Sr3PbTe4 (#123); DFT-PBEsol; E_form: -1.39 eV atom⁻¹
Cd4S2SeTe (R3m), +1.5% uniaxial strain along [1-100]; DFT-PBEsol; minimum optical phonon frequency ω_min at the Γ point (imaginary modes negative): 23.81 cm-1